We ran r²SCAN on Na2ZnO2 [I4/mmm] and found that its volume is 14 Å³ per atom.